First-principles data

| compound | system | functional | remark | maximum guest harmonic frequency in the rigid-sheet approximation [1/cm] | ω_harm of the guest (2nd highest mode, fixed sheet) [1/cm] | harmonic frequency of the adsorbate's 3rd highest mode (substrate held fixed) [1/cm] | guest harmonic frequency ω (4th highest mode, fixed sheet) [1/cm] | guest harmonic frequency ω (5th highest mode, fixed sheet) [1/cm] | guest harmonic frequency ω (6th highest mode, fixed sheet) [1/cm] |
|---|---|---|---|---|---|---|---|---|---|
| free-standing graphene sheet with a six-atom vacancy (one ring), N substituted at its 6 edge sites and one H₂S molecule on top | at the penetration transition state | r2SCAN+rVV10 | the molecule can also react with the sheet | 2724 | 2463 | 1048 | 522 | 227 | 208 |